| Compound | Symmetry | System | Method | Remark | Work function [eV] |
|---|---|---|---|---|---|
| Al2Cu4Ag | - | (100) film, about 8 Å thick (on the ordered crystal's own axes) | HISS | - | 4.03 |
| MgB | R-3m, #166 | (11-20)-oriented surface, 7.8 Å film | DFT-PBEsol | - | 4.01 |
| LiNbOsSn | F-43m | (110) surface, 8.9 Å film | HISS | doubtful | 3.92 |
| BiMg5 | R32, #155 | (10-10)-oriented surface, 8.0 Å film | DFT-r2SCAN | - | 3.44 |
| Sn4Ag | P4/nbm, #125 | (101)-oriented surface, 6.6 Å film | DFT-PBEsol | - | 4.15 |
| AlY | Pm-3m, #221 | (110)-oriented surface, 7.6 Å film | vdW-DF3-opt1 | - | 3.84 |
| CoZrSi | Pnma, #62 | (001)-oriented surface, 17.6 Å film | DFT-r2SCAN | - | 3.35 |
| NiCo5Ir | I4mm, #107 | (100)-oriented surface, 6.3 Å film | DFT-HSE06 | doubtful | 4.25 |
| Ni4Si | I4/m | (110) surface, 15.3 Å film | r²SCAN+rVV10 | - | 4.55 |
| RuWB4 | P-6m2, #187 | (11-20)-oriented surface, 7.3 Å film | DFT-r2SCAN | - | 4.76 |
| CuPd3 | P6_3/mmc, #194 | (0001)-oriented surface, 11.1 Å film | DFT (LDA) | - | 5.52 |
| Zr3RhGa5 | P-62m | (10-10) surface, 17.2 Å film | DFT-r2SCAN | - | 3.59 |
| Ba3Au4Cu2 | C2/m | (001) surface, 8.7 Å film | DFT-PBEsol | - | 2.97 |
| Nb2Te3 | P2_1/m, #11 | (010)-oriented surface, 3.6 Å film | DFT-PBEsol | - | 4.61 |
| CaMgCu | Pbcm | (100) surface, 5.7 Å film | HSEsol | - | 2.96 |
| TaZrSi | I4/mmm, #139 | (001)-oriented surface, 7.3 Å film | DFT-HSE06 | doubtful: the k-mesh, or the interpolation on it, may be too coarse | 3.03 |